First-principles data

NiGa32As32 (R3m) by r2SCAN meta-GGA -> bulk modulus 72 GPa